At the transition-state theory on optB88-vdW//r²SCAN+rVV10 (no better than guessing on published processes) level, the initial uptake of (ethylcyclopentadienyl)(pyrrolyl)ruthenium after the inhibitor bis(dimethylamino)dimethylsilane (100 Pa; a layer with a one-molecule gap in each cell wherever it stays, which leaves SiOCH with none) on bare Cu(111) surface versus a methylated amorphous SiO2 surface used to model SiOCH, with 2.8 Si-CH3 and 1.4 OH per nm² (precursor partial pressure 10 Pa) (remark: r2SCAN+rVV10 missed its lab check on sticking probabilities; first steps on ideal surfaces, not a film's selectivity; one patch of a glass that a learned potential made; the limits are for a further step that takes 1 s or no time; the slab may have a lower form; this approach missed its lab check on selectivity; uptake on Cu(111) may be too high) shows a lower limit of log10 of the uptake-rate ratio Cu(111)/SiOCH at 150 °C of 2.9, a lower limit of log10 of the uptake-rate ratio Cu(111)/SiOCH at 250 °C of 0.7, a lower limit of log10 of the uptake-rate ratio Cu(111)/SiOCH at 350 °C of 0.0, an orders of magnitude by which uptake on Cu(111) is faster than on SiOCH at 150 °C, upper limit of 10.0, an orders of magnitude by which uptake on Cu(111) is faster than on SiOCH at 250 °C, upper limit of 4.6 and an orders of magnitude by which uptake on Cu(111) is faster than on SiOCH at 350 °C, upper limit of 3.3.
At the B2GP-PLYP-D3(BJ)//ωB97X-D3(BJ) level, the gas-phase dissociative electron attachment e⁻ + Ti(NEtMe) → Ti⁻ + NEtMe (remark: not checked against measurements; a ground state's spin is unsure) shows a thermodynamic threshold (T = 0 K) of 2.84 eV.
At the r²SCAN+rVV10 with HSE06 band edges + a hydrogenic model with r²SCAN's band mass level, interstitial Na in 3R-MoS2 (space group R3m) (remark: a lower state may be missing) shows a charge-state transition level (+/0) referenced to the VBM of 1.35 eV and a donor ionization energy (+/0) of 0.08 eV.
According to r²SCAN+rVV10, an isolated CH4 molecule on defect-free, free-standing hexagonal bilayer SiO2 (at the transition state for permeation) has a theoretical gap between the highest occupied and lowest unoccupied states at Γ for a sheet supercell of 84 atoms of 6.17 eV.